Calculated properties

Task: estimate the LAK result for lanthanum(III) tungstate in C2/c.
Answer: median photon energy hν for optical transitions 8.661 eV

Task: estimate the hybrid DFT (HSE06) result for P substituting for Se in NpOSe in P4/nmm (1 in 8) (remark: doubtful: it includes the strain energy of another functional's geometry).
Answer: ΔE_sub -1.28 eV

Task: estimate the HSE12s result for a (110)-oriented surface of Nb8Ir in I4/mmm (6.8 Å film).
Answer: calculated band gap 0.00 eV

Task: estimate the r2SCAN+D3(BJ) result for oxygen-site nitrogen (N_O) in Ti3SiO in Cmcm (1 in 6).
Answer: density of states N(E) averaged over approximately E_F ± 0.4 eV 0.461 states/eV per atom

Task: estimate the r2SCAN+D3(BJ) result for cesium-site barium (Ba_Cs) in Cs2MoF6 in P-3m1 (1 in 6) (remark: doubtful: it includes the strain energy of another functional's geometry).
Answer: ΔE_sub -2.42 eV

Task: estimate the DFT (r2SCAN) result for a neutral Ti vacancy in ScTi2PtN in I4/mcm (30-atom cell).
Answer: density of states N(E) averaged over approximately E_F ± 0.4 eV 0.633 states/eV per atom

Task: estimate the DFT (r2SCAN) result for cadmium-site gallium (Ga_Cd) in Cd2Zn2SeTe3 in P-4m2 (1 in 8).
Answer: lattice constant a 4.385 Å, unit-cell edge length c 12.53 Å, mean distance between the dopant and its 4 nearest neighbours 2.765 Å and lattice volume change on a per-atom basis -0.086 %

Q: What does hybrid DFT (HSE06) give for a (100)-oriented surface of In2Ga2S3Se3 in C2 (14.3 Å film)?
A: The conduction band minimum below the vacuum level is 5.15 eV.

Q: What does DFT (PBEsol) give for Mg4LaIr2 in P4_2/mnm?
A: The density of states N(E) averaged over approximately E_F ± 0.4 eV is 0.396 states/eV per atom.

Task: estimate the DFT (PBEsol) result for a (111)-oriented surface of PuGe3 in Pm-3m (9.7 Å film) (remark: not the ground state).
Answer: magnetic moment 1.31 μB per atom

Q: What does optB86b-vdW give for GaAl2P2Sb in Cm (remark: doubtful)?
A: The hole conductivity effective mass (directional harmonic mean) is 0.397 m0.

Q: What does DFT (PBEsol) give for mercury-site cadmium (Cd_Hg) (site 2 of 3) in Hg3Zn3SeTe5 in Pm (1 in 6)?
A: The ΔE_sub is -0.46 eV.